Crystal  Space group  System  Method  Remark  Result
PdMnO2  R-3m, No. 166  constrained to the PdCoO2 lattice  PET-OMat-S (machine-learned potential)  without LO-TO splitting  highest-frequency Γ mode without LO–TO splitting 667 1/cm
YBiSe2F2  Pm, No. 6  -  HSE06+D3(BJ)  -  theoretical VBM–CBM gap 2.7 eV
BaPdAs2  Cmcm, No. 63  -  HSE06  -  mean atomic volume 23 Å3/atom
KAsO3  R-3  -  GW (G0W0 from r²SCAN)  -  theoretical smallest direct gap 6.173 eV
Rh2Ni3  I4/mmm, No. 139  -  LDA  -  magnetic moment per atom 0.3 Bohr magnetons per atom
Co2NiCu3Sn6  R-3, No. 148  -  r²SCAN+SOC  -  density of electronic states g(E) within roughly 0.4 eV on either side of the Fermi level 0.532 states/eV per atom
ZnSiN2  I-42d  -  GAM  -  electron effective mass m* 0.34 m_e
YAg4Al  F-43m, No. 216  -  SCAN+rVV10  doubtful: the average over energy may be far from the value at the Fermi level itself, and can even change the other way  density of electronic states g(E) within roughly 0.2 eV on either side of the Fermi level 0.153 states/eV per atom
KInSi2O6  C2/c, No. 15  -  r²SCAN+D3(BJ)  -  mean electronic dielectric constant ε∞ 2.927; zero-frequency electronic refractive index (directional average) 1.711
FeAlH6  R-3  -  r2SCAN  -  mean atomic volume 7 Å3/atom
RbScTe2  P63/mmc  +0.8% biaxial strain in the (0001) plane  r2SCAN  without LO-TO splitting  highest-frequency Γ mode without LO–TO splitting 240 1/cm
InAl3AsSb3  R3m, No. 160  -  r2SCAN  -  min. optical phonon freq. at Γ (imag. as negative) 58.57 1/cm
TaTiRu3  Cmcm, No. 63  -  r2SCAN  -  crystal density 11.79 g/cm^3; mean nearest-neighbor separation 2.602 angstrom; length of lattice vector a 4.378 angstrom; b 15.63 angstrom; length of lattice vector c 4.378 angstrom; mean Ti-site bond distance (CN = 14) 2.858 angstrom
RbAgSe  P4/nmm  -  PET-OMat-S (machine-learned potential)  -  formation enthalpy -0.6 eV/atom
RhAg3Zn4  P4/mmm, No. 123  -  PBEsol  -  density of electronic states g(E) within roughly 0.2 eV on either side of the Fermi level 0.264 states/eV per atom
CdHgZn6Te8  P3m1, No. 156  -  PBEsol  -  electron effective mass m* 0.06 m_e
Hf3ScN  Cmcm, No. 63  -  PET-OMAD-S (machine-learned potential)  -  Debye temperature from elastic wave velocities 292.4 K
Rb4HCl2Br  P2/m, No. 10  -1% [100] uniaxial strain  B1WC  -  mean atomic volume 35 Å3/atom
CsRbK2OI2  I4mm, No. 107  -  SCAN+rVV10  doubtful  harmonic average of the effective mass of holes over crystal directions 1.939 m_e
Ba2IrPdO6  Fm-3m, No. 225  constrained to the Ba2IrNiO6 lattice  PBEsol+U  -  magnetic moment per atom 0.3 Bohr magnetons per atom
FeSi-type RuSi  P213  -3% biaxial strain in the (111) plane  PBEsol+DMFT  -  largest lasting magnetic moment of any d shell in the paramagnetic regime 0.096 μ_B; largest instantaneous d-shell moment m_inst 1.415 μ_B
PbO2 (lead dioxide)  Pnnm, No. 58  P = 4.5 GPa  HSE06  doubtful  theoretical smallest direct gap 0.508 eV
V5Ge  Cmmm, No. 65  -  HSE06  -  density of electronic states g(E) within roughly 0.2 eV on either side of the Fermi level 0.511 states/eV per atom
ZrAl2Ga  P4/mmm, No. 123  -  optB86b-vdW  -  mean atomic volume 17 Å3/atom